DFT results

Crystal  Theory  Remark  Result
I4₁/amd Sn (100)/C2/m NbSb₂ (201̄)  r2SCAN+rVV10  -  W_sep 1.25 J m⁻²; shortest film–substrate distance 2.93 Å; contact potential difference Φ(Sn) − Φ(NbSb₂) -0.876 eV
R-3c Zr3O(0001) on P-3m1 MgBr2(0001)  r2SCAN+rVV10  this method failed a lab check: work of separation  W_sep 0.223 J m⁻²